[HSE12] NbW2Mo [F-43m], (110) surface, 9.0 Å film: calculated electronic band gap = 0.0 eV
[HSE06 hybrid DFT] trigonal WMo5N3 [P3m1], neutral W vacancy, 36-site supercell, all Δμ = 0 relative to the elemental phases (remark: doubtful: it includes the strain energy of another functional's geometry): formation enthalpy = 2.0 eV